First-principles data

At the r²SCAN+rVV10 level, an Al_Ge center in MnYGeO5 [P-1, triclinic] (1 out of 4) (remark: doubtful: it includes the strain energy of another functional's geometry) shows a ΔE_sub of -2.98 eV. At the BEEF-vdW level, a Te_Se center in Sc5Se4 [I4/m, tetragonal] (1 out of 12) (remark: doubtful: it includes the strain energy of another functional's geometry) shows a ΔE_sub of 0.88 eV. At the PET-OMat-S (machine-learned potential) level, Co substituting for Ir in La2Ir2Ni [C2/m] (1 in 12) shows a ΔE_sub of 1.20 eV. At the SCAN+rVV10 level, a Cd_Zn center in GaZn2LiS4 [I-42m, tetragonal] (1 out of 8) (remark: doubtful: it includes the strain energy of another functional's geometry) shows a ΔE_sub of 0.47 eV. At the DFT-LDA level, Pb substituting for In (site 2 of 2) in IrIn8O8 [I4/mmm] (1 in 16) (remark: doubtful: it includes the strain energy of another functional's geometry) shows a ΔE_sub of 0.08 eV. According to HSE, Te substituting for As (site 1 of 3) in Al6PAs5 [C222] (1 in 10) has a ΔE_sub of 1.41 eV. According to r²SCAN+rVV10, a Cd_Al center in AlYGe [I4/mmm, tetragonal] (1 out of 10) has a ΔE_sub of 0.28 eV. At the HSE level, Cd substituting for Sc in orthorhombic LaScO3 [Pnma] (1 in 8) (remark: doubtful: the cell isn't fully relaxed) shows a ΔE_sub of 9.18 eV. At the SevenNet-0 (machine-learned potential) level, a Ge_Si center (9-fold site) in Nb5Si3 (pentaniobium trisilicide) [Fmmm, orthorhombic] (1 out of 12) shows a ΔE_sub of 0.62 eV. According to HSE, a Co_Al center (4-fold site) in Al3InMg2O8 [C2/m, monoclinic] (1 out of 6) (remark: doubtful: it includes the strain energy of another functional's geometry) has a ΔE_sub of 4.78 eV. According to PET-OMat-S (machine-learned potential), a P_S center (site 3 of 3) in SnTiS2Se2 [Cm, monoclinic] (1 out of 12) has a ΔE_sub of 0.81 eV. At the HSE level, an Ag_Sr center in Sr2SnO4 (strontium orthostannate) [Cmce, orthorhombic] (1 out of 8) (remark: doubtful: it includes the strain energy of another functional's geometry) shows a ΔE_sub of 7.00 eV. At the BLYP level, a Pt_Rh center (site 1 of 3) in Rh3Ir3Sc2B4 [P2/m, monoclinic] (1 out of 6) (remark: doubtful: it includes the strain energy of another functional's geometry) shows a ΔE_sub of 0.15 eV. At the HSE level, Co substituting for Ni in LaSc2Ni [P4/mmm] (1 in 8) shows a ΔE_sub of 0.72 eV. At the r²SCAN+rVV10 level, P substituting for S in Ag4TeO4S [P213] (1 in 4) shows a ΔE_sub of -1.94 eV. At the OFR2 level, a Na_Hf center in HfCo2Si2 [I4/mmm, tetragonal] (1 out of 5) (remark: doubtful: it includes the strain energy of another functional's geometry) shows a ΔE_sub of 2.53 eV. According to MS0, a S_Cl center (4-fold site) in KCdCl3 (potassium cadmium trichloride) [Imma, orthorhombic] (1 out of 18) (remark: doubtful: it includes the strain energy of another functional's geometry) has a ΔE_sub of 2.57 eV. According to r²SCAN+rVV10, a P_S center (site 1 of 2) in SnPbSSe [Cm, monoclinic] (1 out of 9) (remark: doubtful) has a ΔE_sub of 1.25 eV. At the HSE level, Ga substituting for Sn in SrIn2SnO6 [R3] (1 in 4) (remark: doubtful: it includes the strain energy of another functional's geometry) shows a ΔE_sub of 2.40 eV. According to rev-vdW-DF2, Rh substituting for Y in A-type Y2O3 [P-3m1] (1 in 12) (remark: doubtful: it includes the strain energy of another functional's geometry) has a ΔE_sub of 8.51 eV. At the r²SCAN+SOC level, Zn substituting for Ga in Mg5GaSn [P4/mmm] (1 in 8) shows a ΔE_sub of 0.33 eV. According to HSE, Cd substituting for In (site 2 of 3) in In3B3P5As [P3m1] (1 in 9) (remark: doubtful: it includes the strain energy of another functional's geometry) has a ΔE_sub of 0.33 eV. At the r²SCAN level, a Ti_Y center (next to 12 Si) in PtY2Si3 [P6/mmm, hexagonal] (1 out of 8) (remark: doubtful) shows a ΔE_sub of 2.31 eV. According to HSE, Pd substituting for Pt in Ca3Pt2In3 [P31m] (1 in 6) has a ΔE_sub of 0.24 eV.